When a Ga atom (bonded to 4 O; 3.08 Å from the defect) at interstitial H (charge -1; as H on metal; nearest metals Zn at 1.6 Å, Zn at 2.0 Å, Zn at 2.6 Å, Ga at 3.1 Å and Ga at 3.2 Å) in a-InGaZnO₄ (low density, 5.53 g/cc) is calculated with r²SCAN (remark: such values missed their lab check; a learned potential made the glass; usually not the lowest form at this charge), the gallium-71 quadrupolar coupling C_Q is -18.8 MHz and the EFG tensor asymmetry is 0.18.